rev-vdW-DF2 predicts that cleavage of hydrogen from surface-bound AlHI₂, with AlI₂ and H both staying adsorbed, on NiAl(100) terminated by aluminum (remark: this method puts whole depositions too far uphill; an adsorbate has partly split) has a ΔE_rxn (species adsorbed separately) of -0.11 eV. r²SCAN+rVV10//rev-vdW-DF2 gives the reaction chd* → cyclo[CH2CHCHCHCHCH]* + H* on Cu(111) (chd: 1,3-cyclohexadiene) (remark: the same calculation in rev-vdW-DF2 missed its lab check) an energy barrier for the surface reaction from the adsorbed initial state of 0.54 eV and an Ea,app (from the gas-phase reactant) of -0.46 eV. RPBE//rev-vdW-DF2 predicts that SiH2Cl2 adsorbed on Si-terminated IrSi(011) (axes b < a < c) precovered with 2.5 CH2CHCH2 per nm² (simulation cell of 1.57 nm² in the surface plane) (remark: the same calculation in rev-vdW-DF2 missed its lab check on clean surfaces) has an Ead (negative = bound) of 0.23 eV. r²SCAN on HSE06 geometries gives Mn_Ga–O_N in wurtzite gallium(III) nitride (charge 0, spin 5/2, about Cs symmetry, nucleus: O with 3 Ga at 1.97 to 1.98 Å and 1 Mn at 2.16 Å, part of the defect, 2.16 Å from the atom with the most spin) a nuclear quadrupole coupling constant of ¹⁷O of 2.87 MHz and a Voronoi spin population of the atom of 0.075 electrons. r²SCAN-D4 on a saddle from the learned potential OrbMol-v2 predicts that the gas-phase reaction Si(OCH3)3(CH2CH2CH3) + Si(OH)(OSiH3)3 → Si(OH)(OCH3)2(CH2CH2CH3) + Si(OCH3)(OSiH3)3 (second reactant: a molecular model of a lone silanol; surface modeled: silica) (remark: not checked against measurements; DFT didn't confirm this saddle) has a saddle-point electronic energy relative to the reactant asymptote on the singlet PES (step 2 of 2) of 27.6 kJ mol⁻¹. ωB97M-V/C-PCM//B3LYP-D4 gives the aqueous Si-N bond scission in Si(OSiH₃)₃-NHSiH₃, a silicon oxynitride cluster, by 2 HF (associative mechanism, 3 additional explicit waters, preformed etchant complex at 1 mol/L) (remark: this method missed its lab check; ωB97M-V's Si-N barriers are far below those from measured etch rates) a Δ‡G at 25 °C (greatest increase from the reactants or any preceding local minimum) of 52.8 kJ mol⁻¹ and a per-bond log10 TST rate (rate in s⁻¹) for 1 M preassociated etchant at T = 25 °C of 3.5. DFT (r2SCAN) predicts that Te-doped InSb (F-43m, 9.0×10²⁰ cm⁻³, 6.25% of Sb sites substituted) (periodic doping, neutral charge state, lattice vectors held at pristine r2SCAN+rVV10 values, SOC off) (remark: not checked against measurements) has an energy shift of the top of the valence band on doping, with the cores of the host atoms lined up of -0.114 eV, a spectral weight PKm(k) of the valence band edge state of 97 %, a fraction of the valence band edge state on tellurium of 3.2 %, a ΔE_CBM (doped minus undoped, host cores aligned) of -0.119 eV, a conduction-band-edge spectral weight after doping of 99 % and a Te character at the bottom of the conduction band of 2.2 %. harmonic transition-state theory on rev-vdW-DF2 gives the reaction RuCp2* → Ru(Cp)* + (Cp)* on Al-terminated RuAl(100) precovered with 22.3 Ru per nm² (simulation cell of 1.61 nm² in the surface plane) (remark: this method missed its lab check on clean surfaces' barriers; an adsorbate's ring lies on the surface, and has nearly left its metal; it may split as it lands; the program warned about an electronic state; the search may have missed a lower arrangement of the layer; may be too fast, as any rise to the separated fragments isn't counted) a log10 of the forward rate coefficient in s⁻¹ at 200 °C of 11.6, a log10 of the forward rate coefficient in s⁻¹ at 300 °C of 11.8 and a log10 of the forward rate coefficient in s⁻¹ at 400 °C of 11.9.